Computed values

HSE06 predicts that an As dangling bond (backed by one As, one Ga and one In) with added O near the interface of Al2O3 on As-terminated In0.5Ga0.5As(001) (0.9 Å inside the In0.5Ga0.5As from interface 1, where its top As-terminated (001) surface meets Al2O3) (remark: one site in one model; shallow levels aren't counted; a lower structure may be missing; the passivant also bonds to other atoms; the passivant doesn't stay bonded at the defect; the defect moves or rebonds away from this site) has a q(E_F = E_VBM), In0.5Ga0.5As of -1 e and a stable charge state for the Fermi level at the In0.5Ga0.5As conduction band minimum of -3 e.